Computed values

We ran PBEsol+DMFT at 600 K with a fixed double counting on hexagonal ThCo3Zn2 (P6/mmm, #191) (double counting: fixed, kelvin: 600) and found that its magnetic-ion share of the DMFT DOS at the gap edge where that share is smaller (0 if gapless or if a wide band sets the gap) is 0.0 %.

When L12 Ni3In (double counting: fixed, kelvin: 600) is calculated with PBEsol+DMFT at 600 K with a fixed double counting, the magnetic-ion share of the DMFT DOS at the gap edge where that share is smaller (0 if gapless or if a wide band sets the gap) is 0.0 %.

When tetragonal YNi2O4 (I4_1/a, #88) (double counting: following, kelvin: 600) is calculated with PBEsol+DMFT at 600 K, the magnetic-ion share of the DMFT DOS at the gap edge where that share is smaller (0 if gapless or if a wide band sets the gap) is 0.0 %.